Calculated properties

Task: estimate the r2SCAN ΔSCF on r2SCAN+rVV10 geometries result for a surface Ta atom (bonded to H and 3 N; level with the adsorbate-free surface's top heavy atom; one of 2 alike) beside reacted hexafluoroacetylacetone (enol) (split into C5HF6O2 (on Ta) and H (on Ta)) on bare θ-TaN(0001), ending in Ta (θ = 1.12 nm⁻²) (remark: its lab check passed, but had no case like this; the surface is metastable, as it has a lower form; its calibration, in a metal, may not carry over; other products may be lower).
Answer: Ta 4f7/2 BE (vs. E_F, one-point calibration to experiment) 22.81 eV

Q: What does PBEsol ΔSCF on r2SCAN+rVV10 geometries give for a Ta atom (in C8H24N4Ta; bonded to 4 N, and to Cu of the surface) of the adsorbed product of the step Ta(NMe2)5 → Ta(NMe2)4* + NMe2* on bare Cu(111) (coverage 1.14 per nm²) (remark: its lab check passed, but had no case like this; its calibration, in a metal, may not carry over; the product may have lower forms; less sure for a transition metal in a compound)?
A: The Ta 4f7/2 BE (vs. E_F, one-point calibration to experiment) is 24.60 eV.

Task: estimate the PBEsol ΔSCF on r2SCAN+rVV10 geometries result for a Ta atom (in F4Ta; bonded to 4 F, and to 2 Si of the surface) of reacted TaF5 (split into F4Ta (on Si and Ti) and F (on Ti)) on clean C54 TiSi2(001) surface (θ = 0.64 nm⁻²) (remark: its lab check passed, but had no case like this; the thin slab distorts; the surface is metastable, as it has a lower form; its calibration, in a metal, may not carry over; other products may be lower; less sure for a transition metal in a compound).
Answer: Ta 4f7/2 BE (vs. E_F, one-point calibration to experiment) 24.29 eV

Task: estimate the r2SCAN ΔSCF on r2SCAN+rVV10 geometries result for a surface Ta atom (bonded to 2 H and 10 Ta, and to C and Si of the adsorbate; 0.2 Å above the adsorbate-free surface's top heavy atom) beside the adsorbed product of the step SiHMe3 → SiMe3* + H* on bare Ta(110) (coverage 0.81 per nm²) (remark: its lab check passed, but had no case like this; the product may have lower forms).
Answer: Ta 4f7/2 BE (vs. E_F, one-point calibration to experiment) 22.28 eV, XPS chemical shift of Ta 4f7/2 from the substrate component 0.71 eV, initial-state Ta 4f7/2 chemical shift referenced to the substrate signal 0.78 eV and Ta 4f7/2 core-level shift from the substrate line (final-state part only) -0.07 eV